Computed values

We ran HSE06 on Sc2RhZn [Fm-3m] and found that its mean atomic volume is 17.6 Å^3/atom.

We ran r2SCAN+SOC on Cu2 Pb1 Te3 [No. 44] and found that its E_form is -0.13 eV/atom.

We ran WC on Mo2 Si1 [No. 129] and found that its DOS near EF (about ±0.2 eV) is 0.761 states/eV per atom.

We ran rVV10 on ordered TiS1.5Se0.5 [No. 164] and found that its mean atomic volume is 20.3 Å^3/atom.

When Cu1 In1 Mg1 S4 Zn1 [No. 82] (+4.5% shear, axes [001] and [110]) is calculated with r²SCAN, the ⟨dNN⟩ is 2.353 Å, the shortest center-to-vertex distance in the S coordination polyhedron is 2.312 Å and the first-shell S bond distance (max.) is 2.489 Å.

When As2SSe2 [R-3m] is calculated with r2SCAN+D3(BJ), the E_form is -0.13 eV/atom.

We ran r²SCAN on Al1 Bi1 Cd1 Te1 [No. 160] and found that its incompressibility is 42 GPa.

We ran r²SCAN on Cu1 Fr2 Li2 Po4 Zn1 [No. 21] and found that its DOS near EF (about ±0.4 eV) is 0.464 states/eV per atom, its highest zone-center phonon frequency of the computed cell is 314.8 cm-1 and its enthalpy of mixing ΔH_mix from the I-4m2 end members FrLiZnPo2 and FrLiCuPo2 is 11.97 meV per atom.

We ran LDA on ordered Rb2S0.5Se0.5 [No. 123] (remark: without LO-TO splitting) and found that its highest-frequency Γ mode without LO–TO splitting is 168 cm-1.

We ran PBEsol on Mn4 Sc1 Ti1 [No. 216] (-2% (111) biaxial strain) and found that its calculated band gap is 0.00 eV.

When Al1 Hf1 Ni1 Pd1 [No. 186] is calculated with HSE06, the DOS near EF (about ±0.2 eV) is 0.439 states/eV per atom.

We ran HSE06 on F6 Ni1 Zr1 [No. 225] (+1.5% (001) biaxial strain) and found that its mean atomic volume is 16.5 Å^3/atom.

When As2 Se3 [No. 12] (-1% [010] uniaxial strain) is calculated with MACE-MPA-0+D3(BJ) (machine-learned potential), the strain energy per atom is 0.469 meV per atom and the σ_uniaxial (tensile > 0) is -0.618 GPa.

When Ag2 Cu1 Mg1 [No. 25] is calculated with PBEsol, the lowest ω_opt(Γ) (< 0 if imaginary) is 105.5 cm-1.

We ran PBEsol on ordered Mg0.5Zn0.5O [No. 164] (at 5 gigapascals) and found that its lowest ω_opt(Γ) (< 0 if imaginary) is 87.52 cm-1, its κl,avg (300 K) is 8.195 W/(m·K), its κph(300 K) perpendicular to the c axis is 9.780 W/(m·K), its c-axis phonon thermal conductivity κph at room temperature is 5.026 W/(m·K) and its lattice thermal conductivity (κxx + κyy + κzz)/3 at room temperature with one isotope per element is 8.395 W/(m·K).

When Ba3SeO6 [R-3] is calculated with PBEsol, the orientationally averaged refractive index in the long-wavelength limit is 2.085 and the ne − no is -0.018.

We ran PBEsol+SOC on Fe6 Ge1 Zn1 [No. 123] (ε_biax = +1.6% in the (001) plane, all other strains zero) and found that its net spin moment is 1.76 μB/atom.

We ran PET-OMAD-S (machine-learned potential) on Ga4 Ge1 Si3 Te4 [No. 8] (remark: doubtful: it includes the strain energy of another functional's geometry) and found that its E_form is -0.19 eV/atom.

We ran LDA on Be1 Mg3 S4 [No. 166] (remark: doubtful) and found that its harmonic mean of the directional hole effective masses is 0.543 m_e.

When Pb2 S1 Sn1 Te2 [No. 156] (-1.6% (0001) biaxial strain) is calculated with LDA, the mean atomic volume is 28.7 Å^3/atom.

We ran LDA on phi-AgIn2 (remark: without LO-TO splitting) and found that its highest-frequency Γ mode without LO–TO splitting is 195 cm-1.

We ran PBEsol on ZrGa7 [Fm-3m] (remark: without LO-TO splitting) and found that its highest-frequency Γ mode without LO–TO splitting is 216 cm-1.

When ordered Ta0.5Nb2.5V2 [No. 38] is calculated with PET-MAD-S 1.6 (machine-learned potential), the incompressibility is 139 GPa.

We ran r²SCAN on Al3 As3 Ga1 P1 [No. 38] (-3% (001) biaxial strain) and found that its lowest ω_opt(Γ) (< 0 if imaginary) is 72.09 cm-1, its κl,avg (300 K) is 49.28 W/(m·K) and its lattice thermal conductivity (κxx + κyy + κzz)/3 at room temperature with one isotope per element is 50.14 W/(m·K).

We ran HSE06 on Fe1 Ga1 La2 O6 [No. 148] (remark: not the ground state) and found that its mean atomic volume is 11.9 Å^3/atom.

We ran LDA on Hf2NbAu [P4/mmm] and found that its calculated band gap is 0.00 eV.

When Ga2 In2 Se3 Te1 [No. 8] is calculated with SevenNet-0+D3(BJ) (machine-learned potential), the incompressibility is 27 GPa.

When In1 Pd5 [No. 187] is calculated with r2SCAN+SOC, the mean atomic volume is 16.0 Å^3/atom.

We ran PBEsol on Ca1 Ge4 Ir4 Sr1 [No. 65] and found that its mean atomic volume is 18.1 Å^3/atom.

When K1 Na2 O4 Sb1 [No. 121] is calculated with RPA@r2SCAN, the E_form is -1.80 eV/atom.

We ran HSE06 on Sc1 Ti5 [No. 189] and found that its calculated band gap is 0.00 eV.

We ran PBEsol on Mn2B2Si [Cmmm] (-1.6% biaxial strain in the (001) plane) and found that its mean atomic volume is 8.2 Å^3/atom.